DFT results

OH-terminated amorphous SiO₂ (4.1 OH nm⁻²), reaction O-[C3H9Si]* + Si(NCO)4 → O-Si(NCO)3* + [C3H9Si]NCO at a full inhibitor layer of (dimethylamino)trimethylsilane (bound by SiMe3(NMe2) + H* → SiC3H9* + C2H7N; 2.8 per nm²), less one molecule per cell,, 1.45 nm² cell, gas at 10 Pa by transition-state theory on ωB97M-V//r2SCAN+rVV10 (remark: not checked against measurements; one patch of a glass that a learned potential made; the slab has a lower form; with estimated vibrations) -> log10 of the site-normalised net rate (s⁻¹) at 150 °C, parallel reactions not considered -19.5, log10 of the site-normalised net rate (s⁻¹) at 250 °C, parallel reactions not considered -16.3, log10 of the site-normalised net rate (s⁻¹) at 350 °C, parallel reactions not considered -14.1
OH-terminated amorphous HfO₂ (6.7 OH nm⁻²), reaction O-H* + HfCpCl3 → O-HfCl3* + CpH (HfCpCl3 = trichloro(cyclopentadienyl)hafnium) at a full inhibitor layer of acetic acid (bound by AcOH + OH* → C2H3O2* + H2O; 6.7 per nm²), less one molecule per cell,, 1.19 nm² cell, gas at 10 Pa by transition-state theory on rev-vdW-DF2//r2SCAN+rVV10 (remark: not checked against measurements; a lower path may exist; a surface atom is drawn up, over an unknown barrier; an unconfirmed saddle; one patch of a glass that a learned potential made; the top may be a constrained point on the way into the layer; with estimated vibrations) -> log10 of the site-normalised net rate (s⁻¹) at 150 °C, parallel reactions not considered -11.3, log10 of the site-normalised net rate (s⁻¹) at 250 °C, parallel reactions not considered -9.5, log10 of the site-normalised net rate (s⁻¹) at 350 °C, parallel reactions not considered -8.3
W (110), bare, reaction Mo(cht)(CO)3 → C10H7MoO3* + H* (by C-H scission; Mo(cht)(CO)3 = tricarbonyl(cycloheptatriene)molybdenum) at a full inhibitor layer of pyridine (bound by pyridine → C5H4N* + ½ H2; 4.7 per nm²), 1.48 nm² cell, gas at 10 Pa by transition-state theory on r2SCAN+rVV10 (remark: not checked against measurements; a product has no bond to the surface, and might desorb; the inhibitors move aside, over an unknown barrier; the reference layer relaxed to a lower form; with estimated vibrations) -> log10 of the site-normalised net rate (s⁻¹) at 150 °C, parallel reactions not considered -29.6, log10 of the site-normalised net rate (s⁻¹) at 250 °C, parallel reactions not considered -24.9, log10 of the site-normalised net rate (s⁻¹) at 350 °C, parallel reactions not considered -21.6
Ru (101̄0), bare, reaction MoCl5 → MoCl4* + Cl* at a full inhibitor layer of aniline (bound by aniline → C6H6N* + ½ H2; 3.3 per nm²), less one molecule per cell,, 0.92 nm² cell, gas at 10 Pa by transition-state theory on rev-vdW-DF2//r2SCAN+rVV10 (remark: not checked against measurements; its electronic state is in doubt; r2SCAN+rVV10's magnetism here may be an artefact; the inhibitors move aside, over an unknown barrier; the product can fall back, so it assumes a further step that takes 1 s; with estimated vibrations) -> log10 of the site-normalised net rate (s⁻¹) at 250 °C, parallel reactions not considered -0.2, log10 of the site-normalised net rate (s⁻¹) at 400 °C, parallel reactions not considered -0.1, log10 of the site-normalised net rate (s⁻¹) at 550 °C, parallel reactions not considered -0.1